First-principles data

crystal  symmetry  functional  result
Al17Si2P17  R3m, rhombohedral  r²SCAN  density 2.33 g/cm3; cohesive energy 4.22 eV per atom
Ba3MgAu5  P-62m, hexagonal  r²SCAN  density 9.05 g/cm3; energy relative to competing phases 20 meV per atom; cohesive energy 3.52 eV per atom; density of states at the Fermi energy 0.49 per eV per atom
WGe  P4/mmm, tetragonal  r²SCAN  density 13.99 g/cm3; energy relative to competing phases 125 meV per atom; cohesive energy 5.80 eV per atom; density of states at the Fermi energy 0.29 per eV per atom
MnTaW6Se16  Amm2, orthorhombic  r²SCAN  density 8.24 g/cm3; energy relative to competing phases 47 meV per atom; cohesive energy 4.76 eV per atom